Calculated properties

MgSc₂Se₄ (I4̄2m); GAM; bulk modulus K: 24 GPa
AuBiOTe (P4/nmm), in the AgBiOTe lattice; r2SCAN; minimum optical phonon frequency ω_min at the Γ point (imaginary modes negative): -67.02 cm⁻¹